First-principles data

A surface Ru atom (bonded to O and 9 Ru, and to Cl of the adsorbate; 1.1 Å below the adsorbate-free surface's top heavy atom) beside intact adsorbed TiCl4 on Ru(0001) with a quarter monolayer of atomic oxygen adsorbed at hcp hollows in a (2×2) arrangement (θ = 0.99 nm⁻²) was studied in r2SCAN ΔSCF on r2SCAN+rVV10 geometries (remark: its lab check passed, but had no case like this; partly dissociated, with a bond stretched by over 18%; at best metastable, as a reacted form is lower; a bond of the surface opens), where its binding energy E_b of the ruthenium 3d5/2 level with respect to the Fermi energy after calibration to one experimental line equals 280.05 eV, its Ru 3d5/2 core-level shift with respect to the substrate line equals 0.05 eV, its ΔBE_initial(Ru 3d5/2) vs. substrate peak equals 0.13 eV and its Ru 3d5/2 final-state shift vs. the substrate line equals -0.08 eV.